- (111)-oriented cubic Ba2SmReO6 surface in No. 225, top layer Ba, then 3 O and, on the other side, top layer Sm, then Ba: r2SCAN γ_avg 1.28 J/m2, mean tensile surface stress τ (in-plane average) 1.6 N/m
- (20-1)-oriented monoclinic La3Nb8O24 surface in No. 12, top layer half a plane of O, then O and, on the other side, top layer half a plane of O, then Nb2O2: r2SCAN γ_avg 1.05 J/m2, mean tensile surface stress τ (in-plane average) 0.4 N/m
- (100)-oriented tetragonal Sc2IrPt surface in No. 123, top layer IrPt, then 2 Sc and, on the other side, top layer 2 Sc, then IrPt: r2SCAN γ_avg 2.25 J/m2, mean tensile surface stress τ (in-plane average) 1.2 N/m
- (101)-oriented tetragonal CaBiCr2O8 surface in No. 119, top layer O, then CrO and 2 O and, on the other side, top layer O, then Cr, O and 2 O: r2SCAN γ_avg 0.59 J/m2, mean tensile surface stress τ (in-plane average) -0.5 N/m
- (100)-oriented tetragonal Pb4Zr3TiO12 surface in No. 107, top layer Pb4O4, then Zr3TiO8 and, on the other side, top layer Zr3TiO8, then Pb4O4: r2SCAN γ_avg 0.78 J/m2, mean tensile surface stress τ (in-plane average) 2.0 N/m
- (110)-oriented skutterudite IrP3 surface, top layer 2 P, then Ir2P2 and, on the other side, top layer P, then 2 P: r2SCAN γ_avg 1.80 J/m2, mean tensile surface stress τ (in-plane average) -0.3 N/m
- Ta4AlC3 in P63/mmc, (10-11) surface, ending in TaAl over C and, on the other side, ending in Ta over TaC: r2SCAN γ_avg 3.11 J/m2, mean tensile surface stress τ (in-plane average) 1.8 N/m
- (101)-oriented tetragonal BaPtSi3 surface in No. 107, top layer half a plane of Ba, then Si: r2SCAN γ_avg 0.95 J/m2, mean tensile surface stress τ (in-plane average) 2.0 N/m
- (001)-oriented tetragonal LaFe2Ge2 surface in No. 139, top layer La, then Ge and, on the other side, top layer Ge, then 2 Fe: r2SCAN γ_avg 1.42 J/m2, mean tensile surface stress τ (in-plane average) 0.4 N/m
- hexagonal Mn5Si3 in P63/mcm, (10-11) surface, ending in 2 Mn over MnSi and, on the other side, ending in MnSi over MnSi and MnSi: r2SCAN γ_avg 1.90 J/m2, mean tensile surface stress τ (in-plane average) 1.5 N/m
- Ni3PtSi4 in Pm, (100) surface, ending in Si over NiPt, Si and Si and, on the other side, ending in Si over 2 Ni: r2SCAN γ_avg 2.16 J/m2, mean tensile surface stress τ (in-plane average) 2.2 N/m
- YCu2Ge2 in I4/mmm, (101) surface, ending in Cu over Ge and, on the other side, ending in Y over Cu: r2SCAN γ_avg 1.49 J/m2, mean tensile surface stress τ (in-plane average) 0.8 N/m
- (111)-oriented cubic VW3 surface in No. 225, top layer W, then W and W and, on the other side, top layer V, then W: r2SCAN γ_avg 3.77 J/m2, mean tensile surface stress τ (in-plane average) 0.7 N/m
- (211)-oriented cubic UCo surface in No. 199, top layer UCo, then U and, on the other side, top layer UCo, then UCo and Co: r2SCAN γ_avg 2.21 J/m2, mean tensile surface stress τ (in-plane average) 1.6 N/m
- (001)-oriented tetragonal YbPd2Ge2 surface in No. 139, top layer Yb, then Ge and, on the other side, top layer Ge, then 2 Pd: r2SCAN γ_avg 1.21 J/m2, mean tensile surface stress τ (in-plane average) 0.3 N/m
- (110)-oriented anti-Th3P4-type Tb4Bi3 surface, top layer half a plane of Bi, then Tb: r²SCAN+rVV10 γ_avg 1.09 J/m2, mean tensile surface stress τ (in-plane average) 0.6 N/m
- (111)-oriented D03 Fe3Al surface, top layer Fe, then Fe and Al and, on the other side, top layer Fe, then Al: r2SCAN γ_avg 2.48 J/m2, mean tensile surface stress τ (in-plane average) 0.0 N/m
- CaZnSi in P63/mmc, (0001) surface, ending in ZnSi over Ca and, on the other side, ending in Ca over ZnSi: r2SCAN γ_avg 1.34 J/m2, mean tensile surface stress τ (in-plane average) 0.9 N/m
- (10-10)-oriented trigonal Ti9O2N4 surface in No. 165, top layer Ti3N2, then Ti3N2 and, on the other side, top layer Ti3O2, then Ti3N2: r2SCAN γ_avg 2.40 J/m2, mean tensile surface stress τ (in-plane average) -0.3 N/m
- YPtSb in F-43m, (311) surface, ending in half a plane of Y over Pt and, on the other side, ending in half a plane of Y over Sb: r2SCAN γ_avg 1.40 J/m2, unoccupied surface-state position below the conduction band edge 0.41 eV, mean tensile surface stress τ (in-plane average) 0.3 N/m
- YPd2O4 in I41/a, (101) surface, ending in O over YO and, on the other side, ending in O over O and 3 Pd: r2SCAN γ_avg 1.62 J/m2, mean tensile surface stress τ (in-plane average) 0.4 N/m
- (010)-oriented orthorhombic ordered CdTe0.75S0.25 surface in No. 25, top layer CdS, then CdTe and, on the other side, top layer CdTe, then CdTe and CdTe: r²SCAN+rVV10 γ_avg 0.43 J/m2, mean tensile surface stress τ (in-plane average) 0.1 N/m
- (100)-oriented monoclinic ordered FeSe1.5S0.5 surface in No. 6, top layer S, then Fe and, on the other side, top layer Se, then Fe: r2SCAN γ_avg 1.42 J/m2, mean tensile surface stress τ (in-plane average) 1.6 N/m
- (201)-oriented orthorhombic Ag3VSe2S2 surface in No. 35, top layer Se, then Se and 3 Ag and, on the other side, top layer 2 S, then V: r²SCAN+rVV10 γ_avg 0.58 J/m2, mean tensile surface stress τ (in-plane average) 0.5 N/m